DFT results

YbCu4Ag in F-43m, No. 216 by r2SCAN meta-GGA → net magnetic moment μ 0.00 μB per atom
HfO2: polar orthorhombic HfO2 with 1 C, 1 Ti and 1 H added, and 1 Hf removed, in charge state +1, structure e1f27e by our DFT code (PBEsol) → ΔE vs. initial structure -0.27 eV
LiGaSnS4 in I-4, No. 82 by r²SCAN+rVV10 → net magnetic moment μ 0.00 μB per atom
CaP2O4F4 in C2/c, No. 15 by PBEsol ΔSCF → Stokes shift of Ce(III) luminescence 0.25 eV
Be4SbTe2I in I-42m, No. 121 by HSE06 hybrid DFT → theoretical band-gap energy 2.22 eV
KMgBO3 in P213, No. 198 by r2SCAN meta-GGA → enthalpy of formation -2.63 eV/atom
Si, doped with 10^19.1 cm⁻³ B, grown at 1000 °C with 10^−2.5 bar of hydrogen, annealed at 400 °C by our DFT code (r²SCAN) → log10 of the free hole concentration p in cm⁻³ 19.10, log10 of the solubility limit in cm⁻³ 19.83, supersaturation of the dopant -0.248 eV
GaSb incorporating 10% GaAs and 10^18.85 zinc atoms per cm³, grown at 400 °C with anion share 0.7 under a hydrogen pressure of 10^−1 bar and subsequently heat-treated at 400 °C by HSE (33% exact exchange) defect energies in mass action → log10 of the free hole concentration p in cm⁻³ 18.85, supersaturation of the dopant -0.472 eV
MgI2 in P42/nmc by r2SCAN meta-GGA → optical dielectric constant calculated with r2SCAN 3.38
Tl2TiTeO6 in R3, No. 146 by r²SCAN+rVV10 → theoretical band-gap energy 1.43 eV
SrCd2I6 in P-31m by r²SCAN+rVV10 → net magnetic moment μ 0.00 μB per atom
IF5 (iodine pentafluoride) in Cm, No. 8 by vdW-DF-cx → theoretical smallest valence-to-conduction band separation at the same k-point 5.21 eV
crystal of germanium grown at 1200 °C with gallium impurities at a density of 10^20 cm⁻³ by our DFT code (r²SCAN) → log10 of the free hole concentration p in cm⁻³ 20.00, acceptor ionization energy 0.00847 eV, supersaturation of the dopant -0.932 eV
La2PBr2 in P-3m1, No. 164 by r²SCAN+rVV10 → volumetric mass density 4.95 g/cm³, decomposition energy (negative if stable) -14 meV/atom, E_coh per atom 5.06 eV/atom, D(E_F) 0.33 per eV per atom
4H-SiC:Al,Ge ([Al] = 10^20.1 cm⁻³, [Ge] = 10^19.8 cm⁻³, growth temperature 1525 °C, anion share 1) by VASP (PBEsol with hybrid band edges) → log10 of the free hole concentration p in cm⁻³ 17.39, log10 of the compensating charge density in cm⁻³ 18.3, supersaturation of the dopant 0.456 eV
Lu2Os(101) surface in I4/mcm, No. 140 by DFT (PBE) → work function 3.53 eV
CsYZn2Se4(001) surface in C2/m, No. 12 by r²SCAN+rVV10 → surface energy γ 0.22 J m⁻²
IrB2 (iridium diboride) in P63/mmc, No. 194 by r²SCAN+rVV10 → net magnetic moment μ 0.00 μB per atom
TiFeOsSi in F-43m by r2SCAN meta-GGA → compression modulus 268 GPa
compound AuIn2 (C1) with indium richness equal to 0.8 by VASP (PBEsol) → percentage of {100} facets 9.58 %, work function spread 15 meV, mean surface stress 0.449 N/m
K6SbCl3 in Pmn21, No. 31 by r²SCAN+rVV10 → enthalpy of formation -1.51 eV/atom
Au on Pd(100) at −2% strain, at 350 K and 0.1 ML/s by VASP (PBE) → diffusion barrier on the terrace 0.552 eV, migration barrier over a descending step 0.488 eV, log₁₀ of the nucleation density in islands/cm² 12.33, bare area fraction of the seed at θ = 1 ML 1.91 %, fraction of atoms incorporated into the seed layer by exchange 0.0 %
LuZrPd2 in P4/mmm, No. 123 by r2SCAN meta-GGA → mean atomic volume 19.4 A^3/atom
Nb6VS8 in P2/m by r2SCAN meta-GGA → net magnetic moment μ 0.00 μB per atom
Ir2AlSi3 in Pn-3m, No. 224 by r2SCAN meta-GGA → volumetric mass density 8.88 g/cm³, E_coh per atom 5.94 eV/atom, D(E_F) 0.24 per eV per atom
Sn(SO3)(SO4) in P3 by r²SCAN+rVV10 → self-trapping energy E_ST of a hole 1.13 eV, depth of the hole polaron level 2.51 eV
SnS2 (tin disulfide) in P63/mmc, No. 194 by r²SCAN+rVV10 → mean atomic volume 25.8 A^3/atom
BaInGeH(0001) surface in P3m1, No. 156 by r²SCAN+rVV10 → surface energy γ 0.42 J m⁻²
Mg3Pt4Zn(001) surface in P4/mmm, No. 123 by r2SCAN meta-GGA → surface energy γ 1.65 J m⁻²
sellaite (magnesium fluoride) by GW (G0W0@r²SCAN) → theoretical band-gap energy 12.54 eV; vs expt.: optical gap 11.8 eV (single crystal)
Hf2NiPt5(11-20) surface in P-62m, No. 189, no spin by r2SCAN meta-GGA → surface energy γ 2.01 J m⁻²
CaYGeBr in P3m1, No. 156 by r2SCAN meta-GGA → net magnetic moment μ 0.00 μB per atom